Within r2SCAN, tetragonal BaCu2BS4 in I-42m, #121 is found to have a saturation magnetisation μ_0M_s of 0.045 T and a P(E_F) of -7 %. Within r2SCAN+U, trigonal K3Ag2CrF9 in P-3m1, #164 is found to have a saturation magnetisation μ_0M_s of 0.20 T and a P(E_F) of -100 %. monoclinic K3Bi2PuSe6 in C2/m, #12 was studied in r2SCAN+rVV10, where its saturation magnetisation μ_0M_s equals 0.16 T. hexagonal La6InSn2 in P-62m, #189 was studied in r2SCAN, where its saturation magnetisation μ_0M_s equals 0.19 T and its P(E_F) equals 97 %. Within r2SCAN+U, trigonal CoCrTeO6 in P-31c, #163 is found to have a saturation magnetisation μ_0M_s of 0.12 T and a P(E_F) of -100 %. Within r2SCAN, La8Sn5S in I-4 is found to have a saturation magnetisation μ_0M_s of 0.046 T and a P(E_F) of 47 %. tetragonal Sr10CuFe4O20 in I4/m, #87 was studied in r2SCAN+U, where its saturation magnetisation μ_0M_s equals 0.38 T and its P(E_F) equals 100 %. Within r2SCAN+U, rhombohedral RbTl2V3F12 in R-3m, #166 is found to have a saturation magnetisation μ_0M_s of 0.24 T. Within r2SCAN, tetragonal Ni3Ir in I4/mmm, #139 is found to have a saturation magnetisation μ_0M_s of 0.77 T and a P(E_F) of -50 %. triclinic SrCeEuNbO6 in P-1, #2 was studied in r2SCAN+U, where its saturation magnetisation μ_0M_s equals 0.63 T. cubic HfMnRuPt in F-43m, #216 was studied in r2SCAN, where its saturation magnetisation μ_0M_s equals 0.90 T and its P(E_F) equals 5 %. orthorhombic KFeUSe3 in Cmcm, #63 was studied in r2SCAN+rVV10, where its saturation magnetisation μ_0M_s equals 0.074 T and its P(E_F) equals -100 %. tetragonal CeRu2Si2 in I4/mmm, #139 was studied in r2SCAN, where its saturation magnetisation μ_0M_s equals 0.13 T and its P(E_F) equals 34 %. Within r2SCAN+rVV10, Li3NpPu2Te6 in C2/m is found to have a saturation magnetisation μ_0M_s of 0.46 T. tetragonal Cs3FeBr5 in I4/mcm, #140 was studied in r2SCAN+U+rVV10, where its saturation magnetisation μ_0M_s equals 0.14 T. Within r2SCAN, tetragonal MoFe2Ni9 in P4/mmm, #123 is found to have a saturation magnetisation μ_0M_s of 0.96 T and a P(E_F) of -15 %.